{"formula": "Y2TiN2", "sg": "P6_3/mmc", "xc": "r2SCAN", "formation energy [eV per atom]": -1.33}
{"formula": "CoSnGe", "sg": "P21", "xc": "r2SCAN", "formation energy [eV per atom]": 0.02}
{"formula": "Ti3Ta2Fe10Sn5", "sg": "I4/mmm", "xc": "r2SCAN", "formation energy [eV per atom]": -0.08}
{"formula": "GaNbO3", "sg": "P2_1/c", "xc": "r2SCAN", "formation energy [eV per atom]": -2.35}
{"formula": "CrSb2O4", "sg": "P42/mbc", "xc": "r2SCAN", "formation energy [eV per atom]": -1.59}
{"formula": "Cu4HfO4", "sg": "Pcca", "xc": "r2SCAN+rVV10", "formation energy [eV per atom]": -1.55}
{"formula": "Cd2Ga3P3Se2", "sg": "Pca21", "xc": "r2SCAN+rVV10", "formation energy [eV per atom]": -0.56}
{"formula": "NiCoIr2O6", "sg": "Pmn2_1", "xc": "r2SCAN+U", "formation energy [eV per atom]": -1.05}
{"formula": "Be2TeSe", "sg": "Pmm2", "xc": "r2SCAN+rVV10", "formation energy [eV per atom]": -0.67}
{"formula": "Sr5Bi6NiO12Cl6", "sg": "Amm2", "xc": "r2SCAN+rVV10", "formation energy [eV per atom]": -2.12}
{"formula": "BiThPaO6", "sg": "Imm2", "xc": "r2SCAN", "formation energy [eV per atom]": -3.28}
{"formula": "TiSnWO7", "sg": "P2_1/c", "xc": "r2SCAN+rVV10", "formation energy [eV per atom]": -2.51}
{"formula": "Ga2SiO5", "sg": "P-1", "xc": "r2SCAN", "formation energy [eV per atom]": -2.41}
{"formula": "Zn5O4", "sg": "P-4m2", "xc": "r2SCAN", "formation energy [eV per atom]": -1.42}
{"formula": "K3SnTe3", "sg": "C2/m", "xc": "r2SCAN", "formation energy [eV per atom]": -1.00}
{"formula": "LaCu3O6", "sg": "Cccm", "xc": "r2SCAN", "formation energy [eV per atom]": -1.33}
{"formula": "Sc4MoN4", "sg": "P4mm", "xc": "r2SCAN", "formation energy [eV per atom]": -1.89}
{"formula": "BaCrS2", "sg": "P4/nmm", "xc": "r2SCAN", "formation energy [eV per atom]": -1.66}
{"formula": "MnSi2Bi", "sg": "C2/m", "xc": "r2SCAN+rVV10", "formation energy [eV per atom]": -0.14}
{"formula": "SrC3", "sg": "C2/m", "xc": "r2SCAN+rVV10", "formation energy [eV per atom]": -0.07}
{"formula": "W3CrFe6Ge2", "sg": "P3m1", "xc": "r2SCAN", "formation energy [eV per atom]": 0.05}
{"formula": "Ba2VO4", "sg": "P21/c", "xc": "r2SCAN+U", "formation energy [eV per atom]": -2.96}
{"formula": "CuFeO(OH)2F", "sg": "P-1", "xc": "r2SCAN+U+rVV10", "formation energy [eV per atom]": -1.40}
{"formula": "FeScAlCrTe6", "sg": "P2_1/c", "xc": "r2SCAN+rVV10", "formation energy [eV per atom]": -0.58}